Formula, System, Theory, Remark, Harmonic free energy of adsorption at 10 Pa (200 °C) [eV], Harmonic free energy of adsorption at 10 Pa (300 °C) [eV], Harmonic free energy of adsorption at 10 Pa (400 °C) [eV]
Mo(321) with adsorbed MoF₃, -, r2SCAN+rVV10//rev-vdW-DF2, "the same calculation in rev-vdW-DF2 missed its lab check on binding energies; some starts fell apart, so it may be short-lived", -3.86, -3.57, -3.29
atomic F adsorbed on Co/Si-terminated CoSi(100), -, rev-vdW-DF2, this method missed its lab check on binding energies, -4.01, -3.81, -3.60
"SiH₃CH₂CHCH₂ on δ-Ni₂Si(100), Ni-terminated, in the b < a < c axis setting", -, RPBE//rev-vdW-DF2, the same calculation in rev-vdW-DF2 missed its lab check on binding energies, -0.17, 0.13, 0.43
Ru(Me-amd)2(CO)2 adsorbed on Ru(0001), "Me-amd: N,N'-dimethylacetamidinate", optB88-vdW//rev-vdW-DF2, the same calculation in rev-vdW-DF2 missed its lab check on binding energies, -1.61, -1.20, -0.80
CH3CCH adsorbed on Mo/Si-terminated tetragonal MoSi2(110), -, optB88-vdW//rev-vdW-DF2, the same calculation in rev-vdW-DF2 missed its lab check on binding energies, -1.51, -1.24, -0.96
Ti(N(CH3)2)4 adsorbed on Si-terminated C54-TiSi2(111), -, r2SCAN+rVV10//rev-vdW-DF2, the same calculation in rev-vdW-DF2 missed its lab check on binding energies, -0.13, 0.24, 0.61
CH₃CHO* on Al/Rh-terminated RhAl(110), -, rev-vdW-DF2, this method missed its lab check on binding energies, 0.33, 0.60, 0.87
cyclo[CH2CH2CH2CH2CH2CH2] adsorbed on W(110), -, rev-vdW-DF2, this method missed its lab check on binding energies, 0.43, 0.65, 0.88
PH3 adsorbed on Si-terminated Mo3Si(110), -, RPBE//rev-vdW-DF2, the same calculation in rev-vdW-DF2 missed its lab check on binding energies, 0.41, 0.65, 0.88
AlH₂Br* on Al/Sc-terminated Al₃Sc(111), -, RPBE//rev-vdW-DF2, "the same calculation in rev-vdW-DF2 missed its lab check on binding energies; some starts fell apart, so it may be short-lived", 0.14, 0.39, 0.64
HCN adsorbed on the Si-terminated NiSi₂(111) surface, -, r2SCAN+rVV10//rev-vdW-DF2, the same calculation in rev-vdW-DF2 missed its lab check on binding energies, 0.36, 0.61, 0.86
CHCCHO adsorbed on Cu(111), -, rev-vdW-DF2, this method missed its lab check on binding energies, -0.39, -0.11, 0.18